Simulation summary

With r2SCAN, we obtain for GaBAs<sub>2</sub> (R3m) (at 5 GPa) an a of 3.631 Å, a c-axis lattice parameter of 18.16 Å, a crystal density of 5.533 g/cc, a mean nearest-neighbour distance of 2.149 Å, a minimum first-shell distance around B of 2.045 Å and a first-shell B bond distance (max.) of 2.190 Å.

With PET-OMAD-S (machine-learned potential), we obtain for Ag<sub>3</sub>In<sub>3</sub>Te<sub>5</sub>Se (Cm) a V/N of 25 A^3/atom.

Calculations on HfIr<sub>2</sub> (Cmmm) with HSE06 yield a calculated bandgap of 0.0 eV.

With N12, we obtain for Cu<sub>4</sub>SnPbTe<sub>6</sub> (Cm) a V/N of 29 A^3/atom.

Calculations on NaNbO<sub>3</sub> (P4mm) with SCAN yield a reflectivity R(λ = 589 nm) of 17.01 %, a refractive index at 589 nm of 2.404, a k at 589 nm of 0.000, a refractive index at 193 nm of 1.168 and a k at 193 nm of 1.141.

With AM05, we obtain for ZnHfN2 (R-3m) a lowest Γ-point phonon frequency excluding acoustic modes (imaginary reported as negative) of 88.77 cm^-1.

Calculations on LaPdGe<sub>2</sub>Si (I4mm) with MACE-MPA-0 (machine-learned potential) yield a formation energy of -0.7 eV/atom.

With HSE06, we obtain for ScPtAs (F-43m) a V/N of 19 A^3/atom.

With N12, we obtain for Sb<sub>3</sub>AsNb<sub>4</sub>O<sub>16</sub> (P1) (remark: doubtful) an electron effective mass m* of 1.79 m₀.

With r2SCAN, we obtain for antiperovskite Ca<sub>3</sub>SnO (-4.5% uniaxial strain along [111]) an energy relative to the unstrained structure of 19.36 meV per atom and a uniaxial stress (tension positive) of -6.254 GPa.

Calculations on Ca3Zn3BiP2H3 (R3) with PET-OMat-S (machine-learned potential) yield a formation energy of -0.6 eV/atom.

With optB88-vdW, we obtain for YSc<sub>3</sub> (P6<sub>3</sub>/mmc) a V/N of 26 A^3/atom.

Calculations on BaSrTe2 (P4/mmm) (-2% uniaxial strain along [001]) with r2SCAN yield an a of 4.892 Å, a c-axis lattice parameter of 6.763 Å, a crystal density of 4.926 g/cc, a mean nearest-neighbour distance of 3.381 Å, a minimum first-shell distance around Sr of 3.381 Å and a first-shell Sr bond distance (max.) of 3.459 Å.

With PBEsol, we obtain for YbLu<sub>3</sub>Co<sub>8</sub> (P-4m2) (remark: doubtful) a V/N of 14 A^3/atom.

With r2SCAN, we obtain for CaTa<sub>2</sub>O<sub>6</sub> (P-31m) a formation energy of -3.3 eV/atom.

Calculations on Zn<sub>4</sub>HgSTe<sub>4</sub> (R3m) with MACE-MPA-0 (machine-learned potential) yield a formation energy of -0.4 eV/atom.

With r2SCAN+SOC, we obtain for Ti<sub>2</sub>CoAl<sub>3</sub> (P4/mmm) (on the lattice of Mn2CoAl3) a DOS within ~0.2 eV of E<sub>F</sub> of 0.711 states/eV per atom.

With PBEsol, we obtain for HfTi<sub>2</sub>SiO<sub>8</sub> (Cmm2) a V/N of 10 A^3/atom.

With PET-OMat-S (machine-learned potential), we obtain for HgCdSn2Sb4 (I-4) a formation energy of 0.0 eV/atom.

Calculations on ScAgCd<sub>2</sub> (Fm-3m) with r2SCAN (remark: without LO-TO splitting) yield a highest optical phonon frequency at Γ of 209 cm^-1.

With PBEsol, we obtain for Ca<sub>2</sub>NBr (R-3m) a calculated bandgap of 2.3 eV.

Calculations on Sn<sub>2</sub>BO<sub>3</sub>Br (P321) with r2SCAN yield a m<sub>h</sub>* (harmonic average over directions) of 1.010 m₀.

With PET-OMat-S (machine-learned potential), we obtain for cubic TiO<sub>2</sub> (Fm-3m) a lowest Γ-point phonon frequency excluding acoustic modes (imaginary reported as negative) of -48.49 cm^-1.

With PBEsol, we obtain for Cs<sub>2</sub>Ag<sub>2</sub>HfSe<sub>2</sub>S<sub>2</sub> (C2) a V/N of 29 A^3/atom.